Calculated properties

Within DFT-r2SCAN, orthorhombic lanthanum cobalt silicide (La5CoSi2) (Pbam, orthorhombic) is found to have a unscreened plasma energy of free electrons of 2.04 eV, a least unscreened plasma energy over polarisations of 1.78 eV, a lowest plasmon of 12.49 eV, a sunlight absorbed by an opaque piece of 45 %, a daylight through a 10 nm film of 23 % and a width of hyperbolic range of 0.00 eV. YCoNi (P-6m2) was studied in DFT-r2SCAN, where its field gradient Vzz (Ni) equals -4.62 ×10²¹ V/m², its field gradient's asymmetry (Ni) equals 0.27, its quadrupole coupling size (Ni) equals 18.1 MHz and its highest NQR line (Ni) equals 9.16 MHz. Within r2SCAN+rVV10, monoclinic SnSbSe4 (C2/m, monoclinic) is found to have a shear modulus of 19.3 GPa, a Young's modulus of 48.4 GPa, a Poisson ratio of 0.26, a density of 5.84 g/cm³, a hydrostatic bulk modulus of 27.9 GPa and a universal anisotropy index of 2.1. Within DFT-r2SCAN, Ag3SnBr2F6 (C2/m) is found to have a nearest neighbours (Sn–F) of 1.97 Å, a nearest neighbours (Ag–F) of 2.44 Å and a nearest neighbours (Ag–Br) of 2.58 Å. tetragonal La-Sc-Ga compound La5Sc4Ga4 (I4/m, tetragonal) was studied in DFT-r2SCAN, where its electrons per atom (filled shells, Ga 4s) equals 1.2, its band centre from the Fermi level (filled shells, Ga 4s) equals -5.98 eV, its electrons per atom (filled shells, Ga 4p) equals 2.5 and its band centre from the Fermi level (filled shells, Ga 4p) equals -1.31 eV. Within DFT-r2SCAN, cubic Pu-Rh compound PuRh3 (Pm-3m, cubic) is found to have a field gradient Vzz (Rh) of -7.71 ×10²¹ V/m² and a field gradient's asymmetry (Rh) of 0.01. Within r2SCAN+rVV10, triclinic C26H10N4S4 (P-1, triclinic) is found to have an electron density of states mass of 3.7 m_e, an effective density of conduction states at 300 K of 1.8e+20 per cm³, a distance to the next conduction band of 1.99 eV, a hole mass of 6.4 m_e, a hole density of states mass of 8.5 m_e and an effective density of valence states at 300 K of 6.2e+20 per cm³. monoclinic C7H13Cl3HgN2 (Cc, monoclinic) was studied in r2SCAN+rVV10 shifted to the HSE06 gap, where its refractive index at long wavelengths equals 1.70, its electronic permittivity equals 2.89, its refractive index at 589 nm equals 1.73, its birefringence at long wavelengths equals 0.123, its birefringence at 589 nm equals 0.132 and its Abbe number equals 32. hexagonal scandium cobalt germanide (ScCo3Ge2) (P6/mmm, hexagonal) was studied in DFT-r2SCAN, where its reflectance (450 nm) equals 45 %, its reflectance (550 nm) equals 54 %, its reflectance (633 nm) equals 57 % and its reflectance (650 nm) equals 57 %. Within DFT-r2SCAN, Y4Pd3Al16 (P4/mmm) is found to have an electrons per atom (filled shells, Y 4d) of 2.5, a band centre from the Fermi level (filled shells, Y 4d) of -2.73 eV, an electrons per atom (filled shells, Pd 4d) of 9.3, a band centre from the Fermi level (filled shells, Pd 4d) of -4.80 eV, an electrons per atom (filled shells, Al 3p) of 2.1 and a band centre from the Fermi level (filled shells, Al 3p) of -3.58 eV. Within r2SCAN shifted to the HSE06 gap, perovskite BaHfS3 is found to have a computed onset above band gap of 0.10 eV, an onset of direct absorption at 10 per μm of 2.51 eV, a direct absorption at 589 nm of 0.18 per μm and an efficiency of an ideal solar cell 0.5 μm thick by direct absorption of 18.6 %. Within r2SCAN+rVV10, monoclinic palladium ruthenium bromide (PdRuBr6) (C2/m, monoclinic) is found to have a field gradient Vzz (Ru) of 7.43 ×10²¹ V/m², a field gradient's asymmetry (Ru) of 0.30, a quadrupole coupling size (Ru) of 82.6 MHz and a highest NQR line (Ru) of 24.4 MHz. SrGaBrCl2 (P21/m) was studied in r2SCAN+rVV10, where its formation energy equals -1.9 eV per atom. Ca2Pd4Ge3 (Cmce) was studied in DFT-r2SCAN, where its volume equals 18 Å³ per atom. Na2YNpO6 (P21/c) was studied in DFT-r2SCAN, where its energy above hull equals 42 meV/atom, its cohesive energy equals 5.58 eV/atom, its density equals 5.71 g/cm³ and its formation energy with spin-orbit coupling equals -2.856 eV/atom. monoclinic Sr-Pd-Zn compound SrPdZn11 (C2/m, monoclinic) was studied in DFT-r2SCAN, where its states at the Fermi level per eV per atom of its element (Sr 4d) equals 1.08, its states at the Fermi level per eV per atom of its element (Pd 4d) equals 0.23 and its states at the Fermi level per eV per atom of its element (Zn 3d) equals 0.009.